Within DFT-HSE06, a substitutional beryllium impurity at the aluminum site (BeAl) in wurtzite aluminum nitride (most favourable atomic arrangement for each defect charge) (remark: not checked against measurements) is found to have a (0/−) charge transition level above the VBM of 0.99 eV, a rate of change with pressure of ET − EV for the (0/-1) level of -13 meV/GPa and a d(EC − ET)/dp, 0/-1 level of 57 meV/GPa.